formula & functional & minimum adsorbate–surface C–Co distance [Å] & minimum adsorbate–surface O–Co distance [Å] & minimum adsorbate–surface Si–Co distance [Å] & minimum adsorbate–surface H–Co distance [Å] & longest C-C bond length in the adsorbate [Å] & longest C-O bond length in the adsorbate [Å] \\
\hline
adsorbed SiH2OC(CH3)(CHC(CH3)(O)) on Co(0001) & rev-vdW-DF2 & 2.02 & 1.98 & 2.21 & 1.55 & 1.51 & 1.40 \\